DFT results

compound & case & functional & remark & Pt 4f7/2 core-level binding energy relative to E$_{F}$ (calibrated against one experimental peak) [eV] & Pt 4f7/2 core-level shift with respect to the substrate line [eV] \\
\hline
bare Pt(111) & surface Pt atom (bonded to 9 Pt, and to Co of the adsorbate; level with the adsorbate-free surface's top heavy atom; one of 2 alike) beside the adsorbed product of the step Co(C5H5)(CO)* → Co(C5H5)* + CO* (earlier: CoCp(CO)2 dissociates at its bond to CO), coverage 0.94 per nm² & PBEsol ΔSCF on r²SCAN+rVV10 geometries & its lab check passed, but had no case like this; the program warned about the relaxation's electronic state; the product may have lower forms & 71.06 & 0.00 \\